First-principles data

θ-alumina, fluorine–gallium complex (F_O–Ga_Al), charge 0, spin 1/2, on the Al site with 4 O at a mean 1.77 Å and the O site with 3 Al at a mean 1.83 Å, about Cs symmetry, nucleus: F with 2 Al at 1.85 Å, part of the defect, 2.21 Å from the atom with the most spin | r2SCAN on HSE06 geometries (remark: this charge is never the stable one; in a test radical the isotropic part was over 25% off the all-electron value) | isotropic ¹⁹F hyperfine coupling constant: 1451 MHz | anisotropic ¹⁹F hyperfine constant b (A∥ = a + 2b): 113 MHz
baddeleyite (zirconia), gallium–fluorine complex (Ga_Zr–F_i), charge -1, spin 1/2, about C1 symmetry, nucleus: F with 3 Zr at 2.15 to 2.68 Å and 3 O at 2.38 to 2.45 Å, part of the defect, 2.38 Å from the atom with the most spin | r2SCAN on HSE06 geometries (remark: this charge is never the stable one; in a test radical the isotropic part was over 25% off the all-electron value) | isotropic ¹⁹F hyperfine coupling constant: -7.51 MHz | anisotropic ¹⁹F hyperfine constant b (A∥ = a + 2b): -3.23 MHz
ferroelectric orthorhombic hafnium oxide, fluorine–strontium complex (F_O–Sr_Hf), charge 0, spin 1/2, on the O site with 3 Hf at a mean 2.10 Å, about C1 symmetry, nucleus: F with 2 Hf at 2.09 to 2.18 Å and 1 Sr at 2.44 Å, part of the defect, 3.4 Å from the atom with the most spin | r2SCAN on HSE06 geometries (remark: this charge is never the stable one; the electron may be partly the host's own; in a test radical the isotropic part was over 25% off the all-electron value) | isotropic ¹⁹F hyperfine coupling constant: -0.44 MHz | anisotropic ¹⁹F hyperfine constant b (A∥ = a + 2b): 1.12 MHz
alpha-quartz GeO2 in P3121, F on O's site next to Hf on Ge's site, charge 0, spin 1/2, about C1 symmetry, nucleus: F with 1 Hf at 1.97 Å, part of the defect, 2.41 Å from the atom with the most spin | r2SCAN on HSE06 geometries (remark: this charge is never the stable one; in a test radical the isotropic part was over 25% off the all-electron value) | isotropic ¹⁹F hyperfine coupling constant: 475 MHz | anisotropic ¹⁹F hyperfine constant b (A∥ = a + 2b): 165 MHz
anatase titanium dioxide, fluorine–magnesium complex (F_O–Mg_Ti), charge 0, spin 1/2, about C2v symmetry, nucleus: F with 1 Mg at 2.08 Å and 2 Ti at 2.08 Å, part of the defect, 4.25 Å from the atom with the most spin | DFT-HSE06 (remark: this charge is never the stable one; in a test radical the isotropic part was over 25% off the all-electron value) | isotropic ¹⁹F hyperfine coupling constant: -0.06 MHz | anisotropic ¹⁹F hyperfine constant b (A∥ = a + 2b): 0.82 MHz
Si2N2O in Cmc21, F on O's site next to O on N's site, charge +1, spin 1/2, about C1 symmetry, nucleus: F with 1 Si at 1.66 Å, part of the defect, 2.15 Å from the atom with the most spin | DFT-HSE06 (remark: this charge is never the stable one; in a test radical the isotropic part was over 25% off the all-electron value) | isotropic ¹⁹F hyperfine coupling constant: 970 MHz | anisotropic ¹⁹F hyperfine constant b (A∥ = a + 2b): 141 MHz
hexagonal gallium nitride, manganese–fluorine complex (Mn_Ga–F_i), charge -1, spin 2, about Cs symmetry, nucleus: F with 1 Mn at 1.82 Å and 2 Ga at 2.04 Å, part of the defect, 1.82 Å from the atom with the most spin | r2SCAN on HSE06 geometries (remark: in a test radical the isotropic part was over 25% off the all-electron value) | isotropic ¹⁹F hyperfine coupling constant: 8.68 MHz | anisotropic ¹⁹F hyperfine constant b (A∥ = a + 2b): -9.38 MHz
ordered Hf0.5Zr0.5O2 in Pc, aluminum–fluorine complex (Al_Hf–F_O), polar orthorhombic phase, Hf and Zr in alternate (001) planes, charge +1, spin 1/2, on the O site with 2 Hf and 1 Zr at a mean 2.11 Å, about C1 symmetry, nucleus: F with 1 Hf at 2.08 Å and 1 Zr at 2.21 Å, part of the defect, 2.61 Å from the atom with the most spin | DFT-HSE06 (remark: a lower, rearranged state exists; in a test radical the isotropic part was over 25% off the all-electron value) | isotropic ¹⁹F hyperfine coupling constant: 3.68 MHz | anisotropic ¹⁹F hyperfine constant b (A∥ = a + 2b): 12.7 MHz